Simulation summary

Formula  Space group  System  Method  Remark  Surface energy γ [J m⁻²]  experiment
Ti16Ru15Ag (331)  Fm-3m, no. 225  -  r2SCAN  -  2.8  -
ε-TiO (11-22)  -  -  r2SCAN  -  1.8  -
NdNi4In (331)  F-43m, no. 216  spin polarisation off  r2SCAN  -  1.6  -
Ba6Pt2Se (001)  C2/m, no. 12  -  r²SCAN+rVV10  -  0.3  -
LiCa6LaTi8O24  Pm  (10-1) surface  r2SCAN  -  1.1  -
CoMnN2 (111)  I-42d, no. 122  -  r2SCAN  -  1.5  -
K2Pd6Si  Fm-3m  (210) surface  r2SCAN  -  0.8  -
CaLaAlHfO6 (001)  Pc, no. 7  -  r2SCAN  -  1.5  -
Al2O3 (210)  Pbcn, no. 60  -  r2SCAN  -  1.8  Al2O3 (phase not stated): mean surface energy 0.905 J/m² (polycrystal)
V3GaC  Cmcm  (010) surface  r2SCAN  -  2.4  -
monoclinic WO2 (100)  P2_1/c, no. 14  -  r²SCAN+U  -  1.6  -
Nb2Co3Al  P63/mmc  (10-11) surface  r2SCAN  -  2.6  -
Al5As3S3 (210)  Pna2_1, no. 33  -  r²SCAN+rVV10  -  0.8  -
PbGe7O16  P1  (21-2) surface  r2SCAN  may be polar  0.8  -
Gd3In5  Cmcm  (112) surface  r2SCAN  -  1.0  -
Hf12N13 (212)  P-1, no. 2  -  r2SCAN  -  1.6  -
Ba8ZnB6N12  Fd-3m  (100) surface  r2SCAN  perhaps lowered by a distortion  0.9  -
Rb3GdHf2O4N2  C2/m  (131) surface  r2SCAN  -  0.6  -
LiTl11Pa4F32 (11-1)  Cm, no. 8  -  r2SCAN  -  0.2  -
Bi2CuO4 (112)  P4/ncc, no. 130  -  r²SCAN+U+rVV10  -  0.8  -
CsPd2As2 (001)  Cmcm, no. 63  -  r2SCAN  -  0.3  -
AlNb2N3 (20-21)  P6_3/mmc, no. 194  -  r2SCAN  -  2.6  -
Na2Ca(CO3)2 (111)  P-4, no. 81  -  r2SCAN  perhaps lowered by a distortion  0.5  -
Se5S (1-21)  P1, no. 1  -  r²SCAN+rVV10  -  0.2  -
YHfB4 (11-24)  P6/mmm, no. 191  -  r2SCAN  -  2.7  -
AcSCl  F-43m  (110) surface  r²SCAN+rVV10  -  0.6  -
Sr5Bi2Sb2  Cmce  (001) surface  r²SCAN+rVV10  -  0.6  -
MgRuS2  P-3m1  (10-12) surface  r2SCAN  -  0.9  -
RuAsP  P21/c  (001) surface  r2SCAN  -  1.5  -
ThPdSn (310)  F-43m, no. 216  -  r2SCAN  -  1.4  -
SrLaMgTaO6 (10-1)  Pc, no. 7  -  r2SCAN  -  1.4  -
Fe8Ga (62-1)  C2/m, no. 12  -  r2SCAN  -  2.3  -